Calculated properties

| Formula | Space group | Case | Functional | Remark | Result |
|---|---|---|---|---|---|
| Hf2TiN3 | Immm | - | DFT-PBEsol | - | average DOS within approximately ±0.4 eV of the Fermi level 0.365 states/eV per atom; intraband plasma frequency ωp (isotropic average) 7.455 eV; directionally averaged resistivity–mean free path product 7.356 10⁻¹⁶ Ω m²; energy of mixing ΔE_mix (reference states: HfN and TiN, both in space group Fm-3m) 17.39 meV per atom |
| Pb2TeS | P4/mmm | - | rev-vdW-DF2 | - | calculated Eg 0.0 eV |
| Cs2SiCl3F3 | Fmm2 | - | AM05 | - | harmonic mean of the directional hole effective masses 1.510 m0 |
| Cd5S2Se2Te | I-4m2 | (100) surface, 4.3 Å film | DFT-PBEsol | - | EA 3.8 eV |
| 2H-WTe2 | P63/mmc | sheet, 3 layers | PBE+rVV10L | - | EA 3.7 eV |
| NaSnN | P63mc | (11-20) surface, 10.0 Å film | DFT-r2SCAN | doubtful: it includes the strain energy of another functional's geometry | surface energy 0.9 J/m^2 |
| TaSiC2 | - | (11-20) slab, roughly 10 angstroms thick, using the ordered phase's crystallographic axes, outermost tantalum atoms replaced by hafnium | DFT-PBEsol | - | E_vac − EF 3.2 eV |
| HfTiSi4 (010) | Amm2 | film thickness 5.4 Å | PET-OMAD-S (machine-learned potential) | - | surface energy 2.1 J/m^2 |
| MgZn2O3 | P3m1 | neutral O-site vacancy (V_O) (site 6 of 6), 36-atom simulation cell | DFT-PBEsol | - | mean radial shift ⟨Δr⟩ of the defect's first neighbours (negative if inward) -0.218 Å; maximum host-atom displacement 0.310 Å |
| Al6SbAs5 (10-10) | P31m | film thickness 12.2 Å | DFT-PBE | - | calculated Eg^dir 1.509 eV |
| ZrCrCN | P3m1 | (11-20) surface, 7.6 Å film | DFT-PBEsol | - | surface energy 1.5 J/m^2 |
| C49-TiSi2 (001) | - | film thickness 10.7 Å | MACE-MPA-0 (machine-learned potential) | - | surface energy 1.9 J/m^2 |